Computed values

We ran DD-r²SCAN on B on C's site next to a vacancy of C in 3C-SiC (F-43m) (in its lowest form at each charge) (remark: not checked against measurements) and found that its P_min (q = 0), lowest principal value of the elastic dipole tensor P_ij (P > 0 for expansion) is -0.8 eV, its median of the three elastic dipole tensor eigenvalues for the defect with charge 0 (positive when the crystal tends to expand) is 1.4 eV and its elastic dipole tensor, max. principal value (q = 0, > 0 for expansion) is 14.4 eV.